DFT results

ScAlN2 (space group Pmc21)
functional: DFT-HSE06
theoretical smallest valence-to-conduction band separation at the same k-point: 4.27 eV
theoretical band gap including spin-orbit coupling: 4.23 eV

Mn2HfSe6 (space group C2/m)
functional: r2SCAN+rVV10
hull distance: 26 meV per atom
E_coh per atom: 4.26 eV atom⁻¹
density: 6.24 g/cm³
ΔEf with SOC: -0.945 eV atom⁻¹